Computed values

B2CrF8 (C2/c), (1 1 0) surface, outermost layer F, subsurface 3 F, from the bulk band edges by HSE06 => electron affinity 4.33 eV
K4P2S6·4H2O (P21/c), (0 0 1) surface, outermost layer 2 H, subsurface SO and S, from the bulk band edges by HSE06 => electron affinity 1.50 eV
CsNaMoO4·2H2O (P212121), (1 0 1) surface, outermost layer O, subsurface Cs, from the bulk band edges by HSE06 => electron affinity 0.98 eV
Cu2HgSiS4 (Pmn21), (010) surface, ending in 2 S over 2 Cu, from the bulk band edges by r2SCAN => electron affinity 4.46 eV
Sr5TeSe4 (I4/m), (110) surface, ending in half a plane of SrTe over SrSe, from the bulk band edges by r2SCAN+rVV10 => electron affinity 2.59 eV
Ba3BrGaS4 (Pnma), (1 0 0) surface, outermost layer Br, subsurface S, from the bulk band edges by r2SCAN+rVV10 => electron affinity 2.59 eV
MgRhF6 (R-3), (0001) surface, ending in Mg over 3 F, from the bulk band edges by r2SCAN => electron affinity 8.41 eV
O7V2Zn2 (P-1), (0 1 -1) surface, outermost layer O, subsurface 2 O, from the bulk band edges by HSE06 => electron affinity 4.53 eV